When a Li atom occupying an Ag lattice site (LiAg) (next to 8 Ag and 4 Au) in Au2Ag3 in #139 (site fraction 1/15) is calculated with SCAN+rVV10, the density of states within about 0.4 eV of the Fermi level is 0.237 states/eV per atom.